compound  symmetry  system  functional  remark  result
zinc(II) oxide  -  substitutional Fe impurity at the Zn site (Fe_Zn), charge +1, spin 5/2, about C3v symmetry, nucleus: O with 4 Zn at 1.96 to 2.00 Å, 3.21 Å from the atom with the most spin  PBEsol on HSE06 geometries  -  ¹⁷O Fermi contact term 0.27 MHz; anisotropic part b of the ¹⁷O hyperfine interaction (A∥ = a_iso + 2b) -0.23 MHz; oxygen-17 quadrupole coupling constant (QCC) 0.26 MHz; Voronoi spin population of the atom 0.001 electrons
initially bare amorphous Al2O3, after replacing 5.4 O per nm² by 2 Cl each  -  reaction O(surface) + 2 HCl(g) → 2 Cl(surface) + H2O(g), 1.11 nm² cell  RPBE//r²SCAN+rVV10  not checked against measurements; a rebuilt layer, which a real surface needn't reach; one patch of a glass that a learned potential made  coverage-averaged reaction energy, 0 → this coverage -0.47 eV; ΔE_r averaged over the coverage interval starting at 2.7 nm⁻² and ending at this coverage 0.12 eV
silicon dioxide  P3_121  trigonal α-quartz lattice, stretched along [0001], other strains unconstrained  RPBE  the same calculation in r2SCAN missed its lab check; in r2SCAN an instability sets in before the peak  ideal tensile strength (ITS, first local maximum in true stress) 65.8 GPa
aqueous cleavage of the Si-O bond of SiH-O at a corner of the cage Si4O6, whose other corners bear H (a cluster model of hydrogen silsesquioxane) by HF with H3O⁺  -  extra explicit H2O: 3, etchant: 1 mol/L, preassociated, mechanism: associative  r²SCAN-D4/SMD//B3LYP-D4  this method missed its lab check; the change with temperature is unreliable  per-bond log10 TST rate (rate in s⁻¹) for 1 M preassociated etchant at T = 80 °C 5.1
polar orthorhombic (Pca21) HfO2 with Er on 6.25% of the cation sites and compensating vacancies on 1.56% of the O sites  -  Hf30Er2O63 SQS (one configuration), (001) film, in-plane strain +2% biaxial, single domain, long axis labelled 1, polarization axis labelled 3 with its sense taken from the fluorite parent  r²SCAN+rVV10  not checked against measurements  d33,eff of a clamped film along the film normal -5.47 pm/V
W  Im-3m  in tension along [221], other stresses relaxed  DFT (PBEsol)  the same calculation in r2SCAN missed its lab check  ideal tensile strength (ITS, first local maximum in true stress) 43.0 GPa
IGZO  P2/m  substitutional Pt impurity at the Ga site (Pt_Ga), Ga and Zn ordered in rows, charge -1, atom: O with 1 Ga at 1.81 Å, 2 Zn at 1.98 to 2.23 Å and 1 Pt at 2.03 Å, 2.0 Å from the defect  HSE06 ΔSCF on r²SCAN geometries  such values missed their lab check  O 1s XPS chemical shift vs. the equivalent site in the defect-free crystal -0.64 eV; ΔE_B(O 1s) relative to the perfect-crystal O site average -0.37 eV
Cl⁻ formation from gaseous CoOCl2 by electron-induced ion-pair dissociation, leaving CoOCl⁺  -  -  r²SCAN-D4//ωB97X-D3(BJ)  not checked against measurements; a ground state's spin is unsure  thermochemical threshold at 0 K 9.41 eV
initially bare m-ZrO2(-111) after substitution of 3.0 O/nm² by 2 Cl per O removed  -  reaction O(surface) + 2 HCl(g) → 2 Cl(surface) + H2O(g), surface unit cell of 1.33 nm²  HSE06//r²SCAN+rVV10  not checked against measurements  coverage-averaged reaction energy, 0 → this coverage -1.50 eV; ΔE_r averaged over the coverage interval starting at 1.5 nm⁻² and ending at this coverage -1.04 eV
isolated Y⁰–Hf⁰ atom pair  -  most stable electronic state found, E = 0 for the dissociated atoms  scalar-relativistic MP2  not checked against measurements; lacks spin-orbit coupling, which matters here  interatomic potential energy U(r) at r = 2 Å 0.748 eV; interatomic potential energy U(r) at r = 2.2 Å -0.589 eV; interatomic potential energy U(r) at r = 2.4 Å -0.900 eV
Sn interstitial in a-Ta50N32O18  -  relaxed from the largest voids, site-averaged  PBEsol on r²SCAN geometries  the same calculation in r2SCAN missed its lab check; a learned potential made the glass; some hops end in hardly any well; single hops understate the barrier to diffusion  minimum single-hop barrier 1.79 eV; formation energy of the saddle-point configuration of the lowest-barrier hop, with μ_Sn = E(bulk Sn) 3.12 eV
CH3CH2CH3 on the mixed aluminum/scandium-terminated Al3Sc (111) surface  -  -  rev-vdW-DF2  this method missed its lab check on binding energies  free energy of adsorption with harmonic vibrational contributions at 200 °C and 10 Pa 0.70 eV; free energy of adsorption with harmonic vibrational contributions at 300 °C and 10 Pa 0.91 eV; free energy of adsorption with harmonic vibrational contributions at 400 °C and 10 Pa 1.13 eV
A-lanthana  -  H interstitial defect (H_i), ground-state configuration along the migration path  r2SCAN meta-GGA  a rival form or path lies close; not checked against measurements  lowest of the three principal elastic dipole components, charge +1, Fermi level pinned to the VBM (positive = lattice dilation) 1.7 eV; second-largest principal value of the elastic dipole tensor P_ij at q = +1 with the Fermi level at the valence band edge (positive sign for expansion) 4.5 eV; largest eigenvalue of the defect force-dipole tensor at charge +1, with the Fermi level at the valence band edge (positive when the defect expands the lattice) 7.7 eV
gas-phase reaction BHCl2 → BHCl + Cl  -  -  ωB97M-V//PBE0-D3(BJ)  not checked against measurements  298 K enthalpy of reaction 517.1 kJ/mol
gas-phase reaction Mo(MeCp)(CO)(NO) + B(OH)(OSiH3)2 → MoH(OB(OSiH3)2)(MeCp)(CO)(NO)  -  second reactant: a molecular model of boron's hydroxyl; surface modeled: silica  transition-state theory with Eckart tunneling on PW6B95-D3(BJ)//ωB97X-D3(BJ)  not checked against measurements  log₁₀ of the second-order rate constant (cm³ molecule⁻¹ s⁻¹) in the infinite-pressure limit at 100 °C -15.4; log₁₀ of the second-order rate constant (cm³ molecule⁻¹ s⁻¹) in the infinite-pressure limit at 200 °C -15.6; log₁₀ of the second-order rate constant (cm³ molecule⁻¹ s⁻¹) in the infinite-pressure limit at 300 °C -15.7; log₁₀ of the second-order rate constant (cm³ molecule⁻¹ s⁻¹) in the infinite-pressure limit at 400 °C -15.8
uncovered (0001) face of ruthenium  -  F atom (bonded to C; F-C 1.38 Å; one of 2 alike) of intact adsorbed hexafluorobutadiene, areal coverage of 0.99 per square nanometer  RPBE ΔSCF on r²SCAN+rVV10 geometries  not checked against measurements  F 1s XPS chemical shift from F in the 1.35 Å F–C bond of gas-phase C4F6 (work function of the adsorbate-free surface added) -3.62 eV
(100) face of Si0.5Ge0.5, 2×1 reconstructed and covered with one hydrogen per dimer atom, after gaining 1.6 HF units per square nanometer  -  recoil ejection of SiF2 from the surface, kick along the outward normal to the group SiF2 as a whole, which has 1 Si-Si and 1 Si-Ge bonds to the surface and whose Si lies 1.45 Å below the highest atom, 1.22 nm² cell at 0 K, one trajectory after a recoil of 4.909 eV  r²SCAN molecular dynamics  -  kinetic energy of SiF2 along the surface normal at t = 464.8 fs 0.05 eV
aluminum antimonide  -  substitutional Zn impurity at the Al site (Zn_Al), q = -1, n_def = 1 × 10²⁰ cm⁻³, no scattering by free carriers  PBEsol (partly with r²SCAN force constants) + T-matrix and Boltzmann transport  the same calculation in r2SCAN missed its lab check on dopants that give free carriers; the defect's scattering is probably a little low  phononic thermal conductivity k_ph at 200 K 46.2 W/(m·K); phononic thermal conductivity k_ph at 400 K 22.7 W/(m·K); phononic thermal conductivity k_ph at 600 K 14.6 W/(m·K)
clean In2O3(111) surface of the bixbyite phase  -  reaction In* + SiCl4(g) → [1 Si in In's place, with 1 Cl adsorbed]* + InCl3(g) at a top In atom (originally bonded to 5 O), surface unit cell of 1.78 nm²  rev-vdW-DF2//r²SCAN+rVV10  not checked against measurements  ΔE_conv -1.85 eV
gas-phase reaction Ru(acac)3 → Ru(acac)2 + acac  -  acac: acetylacetonato  PBE0-D3(BJ)  -  closest Ru···O distance to the leaving ligand in the undissociated reactant 1.992 Å; maximum Ru–O bond distance to the dissociating ligand in the undissociated reactant 2.015 Å; summed Wiberg-Mayer bond order to the departing ligand 0.89; Bader charge of the leaving ligand in the reactant -0.57 e; unrelaxed electronic dissociation energy 491 kJ/mol
S⁻ formation from gaseous AsS2 by electron-induced ion-pair dissociation, leaving AsS⁺  -  -  r²SCAN-D4//ωB97X-D3(BJ)  not checked against measurements  thermochemical threshold at 0 K 8.80 eV
amorphous Si3N4 with 4.3 NH2 and 4.3 NH per nm²  -  dicarbonyl(methylcyclopentadienyl)(nitrosyl)molybdenum adsorbed, 1.16 nm² cell  transition-state theory on optB88-vdW//r²SCAN+rVV10  not checked against measurements; one patch of a glass that a learned potential made; the slab has a lower form  Arrhenius activation energy of molecular desorption at 250 °C 0.89 eV; log10 of the rate coefficient for molecular desorption in s⁻¹ at 150 °C 7.5; log10 of the rate coefficient for molecular desorption in s⁻¹ at 250 °C 9.5; log10 of the rate coefficient for molecular desorption in s⁻¹ at 350 °C 10.9; log10 of the rate coefficient for molecular desorption in s⁻¹ at 450 °C 11.8
a-HfO2 slab with 6.7 surface OH per nm²  -  reaction [C4H9S]* + HfI4 → I* + [C4H9S]HfI3 at a full inhibitor layer of butanethiol (bound by BuSH + OH* → C4H9S* + H2O; 3.3 per nm²), surface cell area 1.19 nm², p = 10 Pa  transition-state theory on rev-vdW-DF2//r²SCAN+rVV10  not checked against measurements; from a constrained structure, not a true saddle; one patch of a glass that a learned potential made; with estimated vibrations  E_a(from adsorbed state, 250 °C) in the Arrhenius rate law 0.64 eV; log10[k(250 °C)/s⁻¹] for the adsorbed precursor state reacting 7.0; log10 of the probability of reaction per gas-surface collision at 250 °C -2.6
substrate-free Hf0.5Zr0.5O2 film with a thickness of 6 cation layers, cut parallel to the (001) plane of the polar Pca21 crystal  -  polar axis c, Hf and Zr in alternate planes, at -3% biaxial strain, with 1 × (OH⁻ added on the positive face and H⁺ added on the negative face) per 25 Å² cell  one-shot HSE06 on r²SCAN+rVV10 orbitals and geometries  this method missed its lab check; sensitive to the arrangement of H; the k-mesh can miss a band edge  depth of the bulk valence band maximum below the vacuum level of the positive polar face 7.43 eV; ionization energy from the bulk VBM at the negative polar surface 8.06 eV